Simulation summary

Task: estimate the HSE06 result for Sc on Hf's site next to Ti on Hf's site in monoclinic HfO2 (P21/c) (charge 0, spin 1/2, about C1 symmetry) (remark: a lower, rearranged state exists).
Answer: net spin on all the Hf atoms -0.03 electrons, net spin on all the O atoms 1.04 electrons, net spin on all the Sc atoms -0.01 electrons and net spin on all the Ti atoms 0.00 electrons